First-principles data

compound  symmetry  system  functional  remark  result
MgAgHBr2  P2/m  -  PW91  doubtful  hole eff. mass (directional harmonic avg.) 0.902 mₑ
ordered Sn0.5Ge0.25Si0.25  R3m  pressure: 1.5 GPa  PBEsol  -  ΔV/V0 -2.469 %
Cu2ThSi2  P4/nmm  -  r2SCAN  -  E_form -0.56 eV atom⁻¹
Zn2GeHfO6  R3  -  MACE-MPA-0+D3(BJ) (machine-learned potential)  -  bulk elastic modulus 152 GPa